Calculated properties

compound  symmetry  system  method  result
trigonal Mo2W2S7Te  P3m1  -0.8% [11-20] uniaxial strain  HSE06+D3  computed minimum direct energy gap 1.643 eV; hole effective mass (harmonic mean over directions) 1.315 m_0; strain energy 0.507 meV atom⁻¹; uniaxial stress (tension positive) -1.885 GPa
monoclinic C3H5AuClN  P21/m  under 0.5 GPa  r²SCAN+D3(BJ)  computed minimum direct energy gap 3.822 eV
trigonal In4Al2P5As  P3m1  -  HSE06  computed minimum direct energy gap 1.573 eV; hole effective mass (harmonic mean over directions) 0.278 m_0
orthorhombic yttrium indium sulfide (Y3InS6)  Cmc21  -  mBJ  computed minimum direct energy gap 3.052 eV